Simulation summary

r2SCAN run on La2PH2I [P-3m1] finished: energy above the convex hull = 2 meV per atom, E_coh per atom = 4.22 eV/atom, mass density = 5.60 g/cm³, spin-orbit-corrected formation energy per atom = -1.351 eV/atom
r2SCAN run on Sr2CaPd6PtB2 [R-3m] finished: shear elastic modulus = 48.0 GPa, Young's modulus E = 126 GPa, Poisson's ratio ν = 0.31, mass density = 8.62 g/cm³, B = 110 GPa, A^U = 0.48
r2SCAN+rVV10 shifted to the HSE06 gap run on C12H6N2S3 [P-1] finished: calculated absorption onset relative to the band gap = 0.01 eV, E_onset (direct absorption, α = 10/μm) = 2.98 eV, optical absorption coefficient for vertical transitions at a wavelength of 589 nm = 0.00 per μm, photovoltaic efficiency limit of a 0.5 μm film from direct optical transitions = 8.7 %
r2SCAN run on Ti5Ga2Si2 [Cmce] finished: resistivity–mean free path product along the worst axis = 46.8 ×10⁻¹⁶ Ω m²
r2SCAN run on Sr6RhPd2 [P2_1/c] finished: average Bader volume per Sr atom = 28.5 Å³, average Bader volume per Rh atom = 44.5 Å³, average Bader volume per Pd atom = 51.2 Å³
r2SCAN run on PtAu4 [I4/m] finished: ε_1 at 633 nm = -4.7, optical dielectric constant (imaginary part, 633 nm) = 14
r2SCAN+U run on ZnMoF5 [P2_1/c] finished: volume = 13.6 A^3/atom
r2SCAN run on CoRuSi [Pnma] finished: Co 3d projected DOS at the Fermi level (states/eV per Co atom) = 0.61, Ru 4d projected DOS at the Fermi level (states/eV per Ru atom) = 0.52, Si 3p projected DOS at the Fermi level (states/eV per Si atom) = 0.099
r2SCAN run on ScNiRhIn [F-43m] finished: ε_2^inter(0.5 eV) = 29, ε_2^inter(0.75 eV) = 23, ε_2^inter(1 eV) = 20, ε_2^inter(1.25 eV) = 19, ε_2^inter(1.5 eV) = 21, ε_2^inter(2 eV) = 14
r2SCAN run on HfTiMoRh [P4mm] finished: shear elastic modulus = 57.8 GPa, Young's modulus E = 157 GPa, Poisson's ratio ν = 0.36, mass density = 10.8 g/cm³, B = 186 GPa, A^U = 0.84
r2SCAN+rVV10 shifted to the HSE06 gap run on K2CuCl3F [Amm2] finished: long-wavelength refractive index = 1.64, ε_∞ = 2.68, refractive index n (λ = 589 nm) = 1.68, static electronic birefringence = 0.169, birefringence value (Δn) at λ = 589 nm = 0.211, Abbe number = 16
r2SCAN run on BaMgAg2Au [Imm2] finished: formation enthalpy = -0.37 eV/atom
r2SCAN run on MgPd5In4 [P4/mmm] finished: unscreened plasma frequency = 7.14 eV, root-mean-square Fermi velocity = 10.0 ×10⁵ m/s, bulk resistivity × electron mean free path = 9.88 ×10⁻¹⁶ Ω m², ħω_p,min = 6.46 eV, ω_p,max = 7.46 eV, ρ_0λ along the best axis = 8.97 ×10⁻¹⁶ Ω m²
r2SCAN run on monazite-type NdAsO4 finished: shear elastic modulus = 53.5 GPa, Young's modulus E = 139 GPa, Poisson's ratio ν = 0.30, mass density = 5.89 g/cm³, B = 115 GPa, A^U = 0.43
r2SCAN+rVV10 run on C12H15NO2 [P2_1] finished: nitrogen 2p occupation number per atom = 3.2, nitrogen 2p band centre (filled states only, valence band top at zero) = -4.43 eV
r2SCAN run on Y2CuSn6 [Cmmm] finished: R(450 nm) = 62 %, R(550 nm) = 63 %, R(633 nm) = 65 %, R(650 nm) = 66 %
r2SCAN run on Rh4CuAl3 [Pmmm] finished: K_0 = 214 GPa
r2SCAN run on YScPtAu [F-43m] finished: average Bader volume per Y atom = 14.1 Å³, average Bader volume per Sc atom = 11.3 Å³, average Bader volume per Pt atom = 28.8 Å³, average Bader volume per Au atom = 27.1 Å³
r2SCAN run on La6IrZn5 [Cmmm] finished: unscreened plasma frequency = 3.16 eV, root-mean-square Fermi velocity = 3.60 ×10⁵ m/s, bulk resistivity × electron mean free path = 20.0 ×10⁻¹⁶ Ω m², ħω_p,min = 3.09 eV, ω_p,max = 3.25 eV, ρ_0λ along the best axis = 18.0 ×10⁻¹⁶ Ω m²
r2SCAN+rVV10 run on Cs4Ru2OCl10 [Pbca] finished: calculated minimum direct energy gap = 0.84 eV
r2SCAN run on NaCuAsO4 [P2_1/c] finished: formation enthalpy = -1.41 eV/atom
r2SCAN run on Y3CrSe6 [Pnnm] finished: calculated minimum direct energy gap = 0.63 eV
r2SCAN run on Sm2Zn6Ge3 [P-62m] (remark: metallic, and in good metals electrons carry most of the heat) finished: bulk-to-shear modulus ratio = 1.50, longitudinal sound velocity = 4.69 km s⁻¹, S-wave velocity V_S = 2.78 km s⁻¹, mean sound speed = 3.08 km s⁻¹, T_D = 349 K, glass limit of κ_lat = 0.82 W/mK
r2SCAN run on LaPt3B [Imma] finished: main component V_zz of the EFG tensor at La = -4.37 ×10²¹ V/m², quadrupole asymmetry parameter for lanthanum = 0.97, size of the La NMR quadrupolar coupling C_Q = 21.8 MHz, highest pure quadrupole resonance frequency of lanthanum = 4.20 MHz, main component V_zz of the EFG tensor at B = -0.53 ×10²¹ V/m², quadrupole asymmetry parameter for boron = 0.04